First-principles data

With r²SCAN on r²SCAN+rVV10 geometries, we obtain for a surface Ru atom (bonded to 9 Ru, and to Cl and Mo of the adsorbate; level with the adsorbate-free surface's top heavy atom; one of 2 alike) beside the adsorbed product of the step MoCl4* → MoCl3* + Cl* (earlier: MoCl5 dissociates at its bond to Cl) on pristine ruthenium (0001) substrate (coverage 0.99 × 10¹⁴ cm⁻²) (remark: the product may have lower forms) an initial-state Bader charge of Ru (no core hole) of 0.08 e, a QTAIM charge of Ru in the presence of the core hole, including the hole's charge of -0.21 e and a range (max − min) of Ru 3d5/2 shifts over like atoms in the initial-state approximation of 0.09 eV.
Calculations on a surface Ru atom (bonded to 6 Al and 4 Ru, and to N of the adsorbate; 0.2 Å above the adsorbate-free surface's top heavy atom) beside intact adsorbed HNEt2 on clean (110)-oriented RuAl surface (coverage 1.00 × 10¹⁴ cm⁻²) with r²SCAN on r²SCAN+rVV10 geometries yield an initial-state Bader charge of Ru (no core hole) of -1.49 e and a QTAIM charge of Ru in the presence of the core hole, including the hole's charge of -1.35 e.